r2SCAN + Landauer transport predicts that Σ5 (310)[001] symmetric tilt grain boundary of Cu3Au-type Al$_3$Sc with substitutional W on Al sites (1.89 at/nm² of solute) (remark: this method missed its lab check on pure metals' clean boundaries; may not be converged) has a change in specific resistance relative to the clean grain boundary of -0.030 fΩ m², an ASR (area-specific resistance) of 1.76 fΩ m², an electron reflection coefficient R (mean) of 50.5 % and a specific Landauer conductance (per unit area) of 0.2865 ×10¹⁵ S/m².
PBEsol + Landauer transport gives the Ni-decorated Σ9 (221)[1$\bar{1}$0] symmetric tilt grain boundary in fcc Rh (substitutional at Rh site, 4.62 solute atoms/nm²) (remark: the same calculation in r2SCAN missed its lab check on pure metals' clean boundaries; what a magnetic solute adds depends strongly on the functional; the functionals differ on the solute's moment; may not be converged; its magnetic state is unsure) a change in specific resistance relative to the clean grain boundary of 0.057 fΩ m², an ASR (area-specific resistance) of 0.465 fΩ m², an electron reflection coefficient R (mean) of 51.0 % and a specific Landauer conductance (per unit area) of 1.098 ×10¹⁵ S/m².